Within PET-OMat-S (machine-learned potential), the CoFe (110) surface (space group Pm-3m) (7.9 Å slab) is found to have a surface energy of 2.32 J/m2.
ScCuIn (space group P63/mmc) was studied in LDA, where its density of states within about 0.4 eV of the Fermi level equals 0.715 states/eV per atom.